{"formula": "IrInSn", "sg": "No. 216", "xc": "r2SCAN", "calculated band-gap energy [eV]": 0.0}
{"formula": "Ba2MnIF5", "sg": "No. 71", "xc": "HSE06", "formation energy from the elements [eV atom⁻¹]": -3.3}
{"formula": "LiVO2", "sg": "Cmc21", "xc": "r2SCAN+U", "net spin moment [μ_B/atom]": 0.0}
{"formula": "Li5Fe3S6", "sg": "Cm", "xc": "r2SCAN", "calculated band-gap energy [eV]": 0.9}